First-principles data

r²SCAN predicts that the S(O) defect in BaAuO₂ in #194 (substitution level 1/16) has an a-axis length of 4.259 Å, a unit-cell parameter c of 12.19 Å, a mean dopant–nearest-neighbour distance of 2.165 Å and a relative change in volume per atom of 2.936 %.

r²SCAN predicts that Ge substituting for Si (site 1 of 3) in La2Pt3AgSi4 in P-4m2 (12.5% Ge) has an a-axis length of 4.340 Å, a unit-cell parameter c of 9.965 Å, an average distance from the dopant site to its 4 nearest neighbors of 2.511 Å and a relative change in volume per atom of 0.827 %.

GGA-PBEsol gives Na2ScAgCl6 in R3 an a-axis length of 6.781 Å and a unit-cell parameter c of 17.79 Å.

r²SCAN gives the Ag(Pt) defect (12-fold site) in Sc₂Pt₃CuSi₄ in #115 (substitution level 1/12) an a-axis length of 3.897 Å, a unit-cell parameter c of 10.50 Å, an average distance from the dopant site to its 12 nearest neighbors of 2.787 Å and a relative change in volume per atom of 0.440 %.

r²SCAN gives P substituting for As in Ca4NAsTe in Cmcm (1 in 4) an a-axis length of 6.655 Å, a lattice parameter b of 15.48 Å, a unit-cell parameter c of 6.664 Å, an average distance from the dopant site to its 9 nearest neighbors of 3.212 Å and a relative change in volume per atom of -0.478 %.

r²SCAN gives the S(O) defect in cubic rhenium trioxide (substitution level 1/24) an a-axis length of 3.736 Å, an average distance from the dopant site to its 2 nearest neighbors of 2.259 Å and a relative change in volume per atom of -0.836 %.

HSE predicts that Na₈Ca₄Ge₄ICl₂₃ in #1 has an a-axis length of 10.16 Å, a lattice parameter b of 10.21 Å and a unit-cell parameter c of 10.33 Å.

r²SCAN predicts that Fe₃As in #194 has an a-axis length of 5.216 Å, a unit-cell parameter c of 4.295 Å, a crystallographic density Dx of 7.956 g/cm3, a mean nearest-neighbour (NN) spacing of 2.519 Å and a closest atom–atom distance of 2.489 Å.

GGA-PBEsol predicts that Cu substituting for Ni in Ni2AgSn4 in R-3m (1 in 8) has an a-axis length of 4.225 Å, a unit-cell parameter c of 26.68 Å, an average distance from the dopant site to its 8 nearest neighbors of 2.689 Å and a relative change in volume per atom of 0.890 %.

HSE predicts that Cd₃S₂Te in #156 has an a-axis length of 4.314 Å, a unit-cell parameter c of 10.62 Å, a crystallographic density Dx of 5.131 g/cm3, a mean nearest-neighbour (NN) spacing of 2.590 Å and a closest atom–atom distance of 2.535 Å.

GGA-PBEsol gives the Cd(Ga) defect in Mg₅Ga₂ (pentamagnesium digallide) in #15 (substitution level 1/8) an a-axis length of 9.192 Å, a lattice parameter b of 13.61 Å, a unit-cell parameter c of 5.991 Å, an average distance from the dopant site to its 10 nearest neighbors of 2.962 Å and a relative change in volume per atom of 1.097 %.

r²SCAN predicts that D022 niobium trialuminide in #139 has an a-axis length of 3.834 Å and a unit-cell parameter c of 8.578 Å. In the lab, it shows a = 3.844, c = 8.605 Å (D022).